Relaxed structures from a DFT study of these cases:
- solid Fe(C8H10O4)(CO)3 (C8H10O4 has SMILES C=C(C(=C)C(=O)OC)C(=O)OC); molecular crystal
- gaseous Fe(C8H10O4)(CO)3 (C8H10O4 has SMILES C=C(C(=C)C(=O)OC)C(=O)OC)

They can include metastable forms, forms that only their symmetry keeps from distorting, and reference structures, such as a clean host or a free molecule. Many lattices were held, and may come from another functional.

The crystal (Fe(C8H10O4)(CO)3), relaxed in rev-vdW-DF2 with the lattice free:
{"group": "P2_1/c", "cell": {"a": 6.665, "b": 13.332, "c": 14.003, "beta": 94.47}, "sites": [["C", "4e", 0.0092, 0.0466, 0.1747], ["C", "4e", 0.0254, 0.1527, 0.1638], ["C", "4e", 0.0929, 0.2167, 0.3622], ["C", "4e", 0.0951, 0.029, 0.3782], ["C", "4e", 0.1444, 0.7107, 0.3133], ["C", "4e", 0.1738, 0.5091, 0.2915], ["C", "4e", 0.175, 0.5264, 0.6587], ["C", "4e", 0.2239, 0.1979, 0.1459], ["C", "4e", 0.2726, 0.6277, 0.1482], ["C", "4e", 0.3601, 0.6041, 0.5427], ["C", "4e", 0.3939, 0.1525, 0.6079], ["Fe", "4e", 0.0385, 0.6172, 0.1984], ["H", "4e", 0.125, 0.7086, 0.8045], ["H", "4e", 0.1741, 0.0693, 0.7689], ["H", "4e", 0.2944, 0.6798, 0.5436], ["H", "4e", 0.2967, 0.6869, 0.3367], ["H", "4e", 0.3197, 0.5385, 0.3193], ["H", "4e", 0.3481, 0.0775, 0.5829], ["H", "4e", 0.4014, 0.5853, 0.4708], ["H", "4e", 0.4693, 0.1924, 0.5522], ["H", "4e", 0.4918, 0.6003, 0.5947], ["H", "4e", 0.4928, 0.148, 0.6742], ["O", "4e", 0.1729, 0.2171, 0.9039], ["O", "4e", 0.1792, 0.5258, 0.932], ["O", "4e", 0.2073, 0.2037, 0.6258], ["O", "4e", 0.2099, 0.5308, 0.5656], ["O", "4e", 0.2554, 0.581, 0.7207], ["O", "4e", 0.3827, 0.1509, 0.1487], ["O", "4e", 0.4304, 0.6343, 0.1187]]}

A free molecule (11 C, 1 Fe, 10 H and 7 O atoms), relaxed in rev-vdW-DF2:
29
pbc="F F F"
H 0.641 -3.942 2.405
H 1.529 -3.776 0.839
H -0.262 -3.822 0.844
H 3.292 -0.102 -3.305
H 1.886 0.777 -4.024
H 1.699 -0.932 -3.508
H 0.563 1.6 2.399
H -0.047 -0.062 2.889
H 0.423 2.907 0.887
H -0.273 3.056 -0.809
O -2.545 3.057 2.487
O -3.24 1.271 -1.585
O -2.913 -1.371 1.582
O 0.61 -1.803 -0.642
O -0.291 0.685 -2.602
C -2.133 2.235 1.778
C -2.487 1.158 -0.712
C -2.326 -0.43 1.237
O 0.59 -2.07 1.616
O 1.879 0.446 -1.95
C 0.554 -1.329 0.482
C 0.565 0.676 -1.736
C 0.627 -3.502 1.403
C 2.205 0.02 -3.296
C 0.122 0.653 2.085
C -0.019 2.402 0.027
C 0.424 0.129 0.785
C 0.354 1.059 -0.296
Fe -1.428 1.009 0.721
